Simulation summary

Task: estimate the r²SCAN result for ZnCoSe2 (R3m).
Answer: V/N 22.0 Å3/atom